DFT results

Q: What does HSE06 give for neutral antisite K on the Au sublattice in rhombohedral K5AuBi2 (R-3m, rhombohedral) (32-atom cell, from the pure elements) (remark: doubtful: it includes the strain energy of another functional's geometry)?
A: The formation energy is 1.59 eV.

Q: What does r2SCAN give for a (001) slab of r-TiAl2 (12.1 Å film)?
A: The surface energy is 1.73 J/m2.

Q: What does PBEsol give for a (001) slab of orthorhombic PtPd8Sn2 (Immm, orthorhombic) (17.8 Å film)?
A: The D(E) averaged from about 0.2 eV below to about 0.2 eV above EF is 0.633 states/eV per atom.

Task: estimate the PBEsol result for trigonal Sc3PtAu2In3 (P31m, trigonal).
Answer: D(E) averaged from about 0.4 eV below to about 0.4 eV above EF 0.466 states/eV per atom